DFT results

MgVSiO4 (P4122) by r2SCAN+U => crystal density 4.10 g/cm³, signed distance to the hull of all other phases (positive above) 30 meV per atom
Ca2Zr4Ta4C9 (R-3m) by r2SCAN => crystal density 8.31 g/cm³, signed distance to the hull of all other phases (positive above) 54 meV per atom, cohesive energy 7.43 eV atom⁻¹, density of states at the Fermi level 0.25 per eV per atom
Mg14Rh6IrCu21 (R-3) by r2SCAN => crystal density 6.80 g/cm³, signed distance to the hull of all other phases (positive above) 12 meV per atom, cohesive energy 3.68 eV atom⁻¹, density of states at the Fermi level 0.41 per eV per atom
ordered Hf0.75Ti0.25O2 (P-1) by r2SCAN => crystal density 8.84 g/cm³, signed distance to the hull of all other phases (positive above) 27 meV per atom, cohesive energy 7.53 eV atom⁻¹
HfGe24Si11O72 (P222) by r2SCAN => crystal density 3.42 g/cm³, signed distance to the hull of all other phases (positive above) 91 meV per atom, cohesive energy 5.44 eV atom⁻¹
CaW6O12 (R-3) by r2SCAN => crystal density 9.30 g/cm³, cohesive energy 6.57 eV atom⁻¹
CsTaWO6 (P4_122) by r2SCAN => crystal density 7.03 g/cm³, signed distance to the hull of all other phases (positive above) -40 meV per atom, cohesive energy 6.47 eV atom⁻¹
Sr2NiIrO6 (Pmn2_1) by r2SCAN+U => crystal density 7.08 g/cm³, signed distance to the hull of all other phases (positive above) 30 meV per atom
BaZn3Ga2 (Cmcm) by LDA => crystal density 6.85 g/cm³, signed distance to the hull of all other phases (positive above) 83 meV per atom, density of states at the Fermi level 0.26 per eV per atom
Ga5Se7 (R-3) by r2SCAN+rVV10 => crystal density 5.06 g/cm³, signed distance to the hull of all other phases (positive above) 153 meV per atom, cohesive energy 3.38 eV atom⁻¹, density of states at the Fermi level 0.25 per eV per atom
low-temperature covellite (CuS) by r2SCAN => crystal density 4.74 g/cm³, signed distance to the hull of all other phases (positive above) 8 meV per atom, cohesive energy 3.71 eV atom⁻¹, density of states at the Fermi level 0.28 per eV per atom; vs expt.: CuS (P63/mmc): cohesive energy 670.2 kJ/mol (standard enthalpy of atomisation at 298 K); CuS (covellite, P63/mmc): density 4.6 g/cm³
Sn5B2O13 (P2) by r2SCAN => crystal density 5.91 g/cm³, signed distance to the hull of all other phases (positive above) 60 meV per atom, cohesive energy 5.26 eV atom⁻¹
CaFe5O9 (P2_1/c) by r2SCAN+U => crystal density 4.85 g/cm³, signed distance to the hull of all other phases (positive above) 55 meV per atom
KSiTe2 (I-42m) by r2SCAN+rVV10 => crystal density 3.23 g/cm³, cohesive energy 3.23 eV atom⁻¹
Ag3TaTe4 (Pm), nonmagnetic calculation by r2SCAN => crystal density 7.88 g/cm³, cohesive energy 3.25 eV atom⁻¹, density of states at the Fermi level 0.06 per eV per atom
Mg2HgAs2 (Ibca) by r2SCAN => crystal density 5.43 g/cm³, signed distance to the hull of all other phases (positive above) 97 meV per atom, cohesive energy 2.36 eV atom⁻¹
K12Cd5BeTe11 (P1) by r2SCAN+rVV10 => crystal density 3.76 g/cm³, signed distance to the hull of all other phases (positive above) 60 meV per atom, cohesive energy 2.65 eV atom⁻¹
SnSO4 (Cmcm) by r2SCAN => crystal density 3.96 g/cm³, signed distance to the hull of all other phases (positive above) 117 meV per atom, cohesive energy 4.32 eV atom⁻¹; vs expt.: SnSO4 (orthorhombic, Pnma): density 4.15 g/cm³ (298 K)
Li6MgO4 (Fd-3m) by r2SCAN => crystal density 2.14 g/cm³, signed distance to the hull of all other phases (positive above) 89 meV per atom, cohesive energy 4.12 eV atom⁻¹
CaAl2O4 (P21/m) by r2SCAN => crystal density 3.63 g/cm³, signed distance to the hull of all other phases (positive above) -11 meV per atom, cohesive energy 6.27 eV atom⁻¹; vs expt.: CaAl2O4 (monoclinic, P21/c): density 2.98 g/cm³ (298 K)
Ni20GaSn2B6 (Fm-3m) by r2SCAN => crystal density 8.83 g/cm³, signed distance to the hull of all other phases (positive above) -11 meV per atom, cohesive energy 5.10 eV atom⁻¹, density of states at the Fermi level 0.55 per eV per atom
Ti5S8 (C2/m) by r2SCAN => crystal density 3.49 g/cm³, signed distance to the hull of all other phases (positive above) 2 meV per atom, cohesive energy 5.23 eV atom⁻¹, density of states at the Fermi level 0.39 per eV per atom
Cu2Ta2Re2O11Te2 (I4/mmm) by r2SCAN => crystal density 6.86 g/cm³, cohesive energy 5.65 eV atom⁻¹, density of states at the Fermi level 0.247 per eV per atom
HfTaNb4Ge6Sb5Te (P4mm) by r2SCAN => crystal density 9.01 g/cm³, cohesive energy 4.73 eV atom⁻¹, density of states at the Fermi level 0.277 per eV per atom